Compound; Space group; Case; Theory; Result
orthorhombic ordered Ta₀.₇₅Nb₀.₂₅C(201) surface; Cmmm; -; r2SCAN; *CO adsorption energy ΔE from r2SCAN -0.884 eV
cubic Ti₈ON₇(100) surface; Fm3̄m; -; r2SCAN; *CO adsorption energy ΔE from r2SCAN -1.027 eV
monoclinic Ni₆Zn₅Al(001) surface; C2/m; -; r2SCAN; *CO adsorption energy ΔE from r2SCAN -1.70 eV
trigonal Zr₂NbC₃(101̄2) surface; P3̄m1; slab: large; r2SCAN; *CO adsorption energy ΔE from r2SCAN -1.454 eV
tetragonal Mg₂Ir₅SiB₂(110) surface; P4/mbm; -; r2SCAN; *CO adsorption energy ΔE from r2SCAN -1.594 eV
hexagonal Hf₃Cu₄Ge₂(101̄1) surface; P6̄2m; -; r2SCAN; *CO adsorption energy ΔE from r2SCAN -2.54 eV
La3Pt2; R-3; (0001) surface, slab: large; r2SCAN; *CO adsorption energy ΔE from r2SCAN -2.007 eV
HfTaN; P4/nmm; (001) surface; r2SCAN; *CO adsorption energy ΔE from r2SCAN -0.977 eV
tetragonal WAl(001) surface; P4/nmm; slab: large; r2SCAN; *CO adsorption energy ΔE from r2SCAN -1.219 eV
trigonal YMg₂Rh₃(112̄0) surface; P3̄m1; -; r2SCAN; *CO adsorption energy ΔE from r2SCAN -2.45 eV
orthorhombic Rh₂CuZn₃(010) surface; Cmmm; -; r2SCAN; *CO adsorption energy ΔE from r2SCAN -1.87 eV
Sr2Ir3O8; C2/m; (100) surface, slab: large; r2SCAN; "*CO adsorption energy ΔE from r2SCAN -0.46 eV; *H₂O adsorption energy ΔE from r2SCAN -1.13 eV; E_ads(CO) − E_ads(H₂O) (r2SCAN) 0.66 eV"
TiBe; Pm-3m; (110) surface, slab: large; r2SCAN; *CO adsorption energy ΔE from r2SCAN -3.18 eV
monoclinic Ca₆Pd₅(101̄) surface; C2/m; slab: large; r2SCAN; *CO adsorption energy ΔE from r2SCAN -1.43 eV
Ni2Mn3O8; C2/m; (100) surface; r2SCAN; "*CO adsorption energy ΔE from r2SCAN -0.77 eV; *H₂O adsorption energy ΔE from r2SCAN -0.95 eV; E_ads(CO) − E_ads(H₂O) (r2SCAN) 0.18 eV"
Co3Pt5; Cmmm; (221) surface; r2SCAN; *CO adsorption energy ΔE from r2SCAN -1.655 eV
hexagonal Pd₂Si(112̄1) surface; P6̄2m; -; r2SCAN; *CO adsorption energy ΔE from r2SCAN -1.447 eV
monoclinic KLa₄Se₅(312̄) surface; C2/m; -; r2SCAN; *CO adsorption energy ΔE from r2SCAN -0.86 eV
Ti₂InN MAX phase(101̄0) surface; -; -; r2SCAN; *CO adsorption energy ΔE from r2SCAN -1.634 eV
cubic Zr₂TcAu(110) surface; Fm3̄m; slab: large; r2SCAN; *CO adsorption energy ΔE from r2SCAN -2.396 eV
L10 CoPt(101) surface; -; -; r2SCAN; *CO adsorption energy ΔE from r2SCAN -1.67 eV
orthorhombic ZrMnAs(210) surface; Pnma; -; r2SCAN; "*CO adsorption energy ΔE from r2SCAN -1.91 eV; energy of carbon adsorption with the regularized-restored SCAN (r²SCAN) functional 2.20 eV; r²SCAN adsorption energy difference ΔE_C − ΔE_CO 4.11 eV"